Simulation summary

* isolated-molecule dissociation SiCl3(hmds) → SiCl3 + hmds, hmds: bis(trimethylsilyl)amido: PBE0-D3(BJ)//ωB97X-D3(BJ) (remark: not checked against measurements) energy required to break the bond at T = 0 K 4.64 eV
* Rh(111) surface carrying 16.1 adsorbed chlorine atoms per nm², with no termination before adsorption, reaction HCl(g) → Cl(surface) + 1/2 H2(g), 0.75 nm² supercell: rev-vdW-DF2//r2SCAN+rVV10 (remark: r2SCAN+rVV10 missed its lab check; a rebuilt layer, which a real surface needn't reach; r2SCAN+rVV10's magnetism here may be an artefact) avg. reaction energy, zero to current coverage -0.34 eV
* CF/α-cristobalite SiO2(101), surface groups: 2.4 OSiMe3 nm⁻² + 2.4 OH nm⁻², coverage 0.61 per nm², reacted: C2H3F (with CH3 from the surface, on Si): ωB97M-V//r2SCAN+rVV10 (remark: not checked against measurements; one of several forms of this termination; other products may be lower) reactive adsorption energy from the gas (negative if exothermic) -2.99 eV
* reaction SiIOCH(CH3)2* → CH3CH(CH3)O* + SiI* on Si/Ti-terminated C54-TiSi2(131) (axes a < b < c): optB88-vdW//rev-vdW-DF2 (remark: not checked against measurements) ΔE of reaction with adsorbates at infinite separation -0.32 eV
* clean monoclinic HfO2(001) surface, Cl atom (in AlCl2; bonded to Al) of reacted AlCl3 (split into AlCl2 (on Hf and O) and Cl (on Hf)), adsorbed at a surface density of 0.95 × 10¹⁴ per cm²: r2SCAN ΔSCF on r2SCAN+rVV10 geometries (remark: its lab check passed, but had no case like this; the surface is metastable, as it has a lower form; other products may be lower) Cl 2p3/2 core-level binding energy (CLBE, from the surface's pre-adsorption vacuum level, aligned to one measured peak) 204.00 eV
* bare zinc-blende ZnS(110), C atom (bonded to 3 H and O) of intact adsorbed MeOH, adsorbed at a surface density of 0.82 × 10¹⁴ per cm²: PBEsol ΔSCF on r2SCAN+rVV10 geometries (remark: its lab check passed, but had no case like this) C 1s core-level binding energy (CLBE, from the surface's pre-adsorption vacuum level, aligned to one measured peak) 291.95 eV
* the aqueous cleavage of the Si-O bond of Si-OH at a corner of the cage Si4O6, whose other corners bear H (a cluster model of SiO2) by F⁻, 3 further explicit waters, etchant at 1 mol/L, associative path: ωB97M-V/SMD//B3LYP-D4 (remark: this method missed its lab check) Gibbs free energy change for forming the intermediate adduct from the separated reactants at 25 °C -1.9 kJ/mol, relative Gibbs energy of TS2 (Si-O cleavage and H transfer, 25 °C, separated reactants = 0) 108.4 kJ/mol, relative Gibbs energy of the post-reaction complex (25 °C, separated reactants as zero) 105.5 kJ/mol
* a shorted capacitor of polar (Pca21) Hf0.5Zr0.5O2 (001) between W(110) electrodes, 8 cation planes thick, ordered alloy, bcc W strained to fit the film, abrupt single-domain model, polarization counted from cubic fluorite, with Ti in place of the metal of the electrode's first plane at its top interface, polarized toward the top interface: PBEsol with a finer k-mesh on r2SCAN+rVV10 geometries (remark: the same calculation in HSE06 missed its lab check; a band edge is near the Fermi level in r2SCAN+rVV10, so carriers may spill into the film; electrons in the film probably pin an interface's barrier) Φ_n (P pointing away from the interface) 1.17 eV, conduction-band offset from the electrode Fermi level (P toward the interface) 0.25 eV, hole SBH at the interface on the tail side of the polarization vector 2.85 eV, p-type Schottky barrier with polarisation pointing towards the interface 3.77 eV
* amorphous In-Ga-Zn oxide (In:Ga:Zn = 3:1:1), In atom (bonded to 4 O; to 5 O without the defect; 2.86 Å from the defect) at an O vacancy holding one H (charge +1; as H on metal; the missing O was bonded to 2 In, 1 Ga and 1 Zn; nearest metals Ga at 1.8 Å, Zn at 2.3 Å, In at 2.6 Å, In at 2.9 Å and In at 3.1 Å): HSE06 on r2SCAN geometries (remark: such values missed their lab check, which had only other elements; a learned potential made the glass) QCC C_Q for In-115 -366 MHz
* Ge (#227), copper on the germanium site at the undissociated screw dislocation, Burgers vector 1/2⟨110⟩, line along ⟨110⟩, core structure: glide set, reconstructed with a double period, one defect per 16.1 Å of line: r2SCAN meta-GGA Cu nearest-neighbour distance at the dislocation core (q = -1) 2.35 angstrom, Loewdin partial charge of the copper atom at the dislocation core, for overall defect charge -1 0.76 e, core-centre distance of the minimum-energy site, charge -1 3.0 angstrom, Voronoi excess volume, before segregation, of its most favourable core site at charge -1 5.4 %
* (0001)-oriented beta-Si3N4 with surface concentrations of 6.0 NH2/nm2 and 6.0 NH/nm2, reaction N-AlMe(OiPr)* + N2H4 → N-Al(OiPr)(NHNH2)* + CH4 (co-reactant's ligand exchange; following N-H* + AlMe2(OiPr) → N-AlMe(OiPr)* + CH4; the grafted Al is bonded to one N and two NH2 of the surface), cell area 1.50 nm²: rev-vdW-DF2//r2SCAN+rVV10 (remark: r2SCAN+rVV10 missed its lab check on barriers; a lower path may exist) E_a (from the adsorbed state) 1.24 eV, E_TS relative to the separated reactants 0.75 eV, E_b,rev from an intermediate state 1.98 eV
* SnO2(110) (rutile), hydroxylated, with 4.7 terminal OH/nm² and 4.7 bridging OH/nm², surface Sn atom (bonded to 5 O, and to O of the adsorbate; 1.9 Å below the adsorbate-free surface's top heavy atom) beside the adsorbed product of the step OH* + AcOH → OAc* + H2O, adsorbed at a surface density of 0.78 × 10¹⁴ per cm²: r2SCAN ΔSCF on r2SCAN+rVV10 geometries (remark: its lab check passed, but had no case like this; its calibration, in a metal, may not carry over; the product may have lower forms) Sn 3d5/2 core-level binding energy (CLBE, from the surface's pre-adsorption vacuum level, aligned to one measured peak) 492.35 eV
* an extra V atom in amorphous Si3N4, mean over cells' lowest sites: r2SCAN meta-GGA (remark: not checked against measurements; a learned potential made the glass; the guest binds to a flaw of the glass in some cells; charge or spin leaves the guest in some cells; inside a band) trap level E_t − E_v (3+/4+) -0.79 eV
* regular C-C bond with added S near the interface of SiO2 on the polar faces of 4H-SiC (model 4), 1.1 Å deep in 4H-SiC, interface 1, Si-face (0001) 4H-SiC/SiO2: TASK (remark: one site in one model; one charge is only metastable; the same calculation in HSE06 missed its lab check) -1/-2 trap level above the valence band edge of 4H-SiC 3.10 eV
* zinc-blende GaAs (F-43m), S on As's site next to a vacancy of Ga, charge 0, spin 1, about Cs symmetry, nucleus: As with 4 Ga at 2.45 to 2.48 Å, 4.11 Å from the atom with the most spin, mean of 2 alike: PBEsol on HSE06 geometries (remark: the ground state is unsure) arsenic-75 quadrupolar coupling constant C_Q 10.6 MHz, N↑ − N↓ in the atom's Voronoi cell 0.038 electrons
* Ni2Si (Pnma), Br migration by the interstitial mechanism, at rest Br takes a site of Si and pushes that atom out, in the fastest direction, along [001]: RPBE + harmonic transition-state theory on rescaled r2SCAN geometries and vibrations (remark: not checked against measurements; the whole cell distorts with the interstitial, so it may depend much on the cell's size; the small cell strains the interstitial, raising its energy; the small cell strains the saddle, raising its energy; the whole cell distorts at a saddle, so it may depend much on the cell's size; one saddle of the network is mostly a move of host atoms, with an assumed prefactor; an unconverged hop may be higher; a lower path may have been missed; most of the impurity would be trapped at vacancies, so a measured diffusivity would be lower) log10 of the diffusion coefficient in m²/s at 100 °C -17.7, log10 of the diffusion coefficient in m²/s at 400 °C -13.0, log10 of the diffusion coefficient in m²/s at 800 °C -10.8, diffusion E_a (local Arrhenius slope, 400 °C) 0.78 eV, base-10 logarithm of the Arrhenius prefactor for diffusion in m²/s at 400 °C -7.1